PET-OMat-S (machine-learned potential) run on N₃Nb₂Ta in P6̄m2, biaxially strained by +2.25% in the (0001) plane finished: energy relative to the unstrained cell = 23.80 meV/atom, mean in-plane stress, positive in tension = 14.55 GPa
PET-OMat-S (machine-learned potential) run on AlCo₂Ni in I4/mmm, +0.75% shear deformation between [100] and [001] finished: energy relative to the unstrained cell = 0.249 meV/atom, shear stress = 0.926 GPa
PET-OMat-S (machine-learned potential) run on CCo₃Fe₃Ga₂ in P4mm, biaxially strained by -1% in the (001) plane finished: energy relative to the unstrained cell = 1.663 meV/atom, mean in-plane stress, positive in tension = -2.314 GPa
PET-MAD-S 1.6 (machine-learned potential) run on alpha-Br₃CsSn, +2.4% biaxial strain in (111), no Poisson relaxation finished: energy relative to the unstrained cell = 6.913 meV/atom, mean in-plane stress, positive in tension = 1.059 GPa
GFN1-xTB (tight binding) run on ordered InAs₀.₅P₀.₅ in P3m1, biaxially strained by +2% in the (0001) plane finished: energy relative to the unstrained cell = 7.014 meV/atom, mean in-plane stress, positive in tension = 2.038 GPa
GGA-PBEsol run on Sc2Ge2Se2S3 in P3m1, +0.5% biaxial strain in the (0001) plane (remark: doubtful: it includes the strain energy of another functional's geometry) finished: energy relative to the unstrained cell = 4.177 meV/atom
RPBE run on ordered Sn₀.₂₅Si₀.₇₅ in R3m, +1.5% [0001] uniaxial strain finished: energy relative to the unstrained cell = 2.421 meV/atom, uniaxial stress, positive in tension = 2.002 GPa
GGA-PBE run on ordered ZnS₀.₂Se₀.₆Te₀.₂ in Imm2, +1.6% biaxial strain in (001), no Poisson relaxation finished: energy relative to the unstrained cell = 4.542 meV/atom, mean in-plane stress, positive in tension = 1.834 GPa
SevenNet-0 (machine-learned potential) run on Si5Ge3 in P-43m, -2.25% uniaxial strain along [110], other dimensions held finished: energy relative to the unstrained cell = 4.568 meV/atom, uniaxial stress, positive in tension = -3.118 GPa
GGA-PBE run on In6SbAs2P3 in P31m, -1% biaxial strain in the (0001) plane finished: energy relative to the unstrained cell = 2.031 meV/atom, mean in-plane stress, positive in tension = -1.135 GPa
GGA-PBE run on GeSi₅W₃ in Fmm2, -2% [001] uniaxial strain finished: energy relative to the unstrained cell = 8.550 meV/atom, uniaxial stress, positive in tension = -10.06 GPa
SevenNet-l3i5 (machine-learned potential) run on Br₃Cl₃OsTl₂ in Fmm2, biaxially strained by +1.2% in the (001) plane finished: energy relative to the unstrained cell = 0.353 meV/atom, mean in-plane stress, positive in tension = 0.147 GPa